DFT results

Calculations on a Ge monovacancy near the interface between HfO2 and Ge(001) (4.7 Å into the germanium beneath its HfO2-covered top (001) surface (interface 1), position bonded to 4 Ge) with HISS (remark: one site in one model; shallow levels aren't counted) yield a stable charge state at the Ge VBM of 1 e and an equilibrium charge state at EF = EC in Ge of -2 e.